First-principles data

Task: estimate the CHGNet 0.3.0 (machine-learned potential) result for Gd2BiO2 in I4/mmm (+2% biaxial strain in the (001) plane, other dimensions held).
Answer: strain energy per atom 7.811 meV per atom and average of the two in-plane principal stresses (tension taken as positive) 2.845 GPa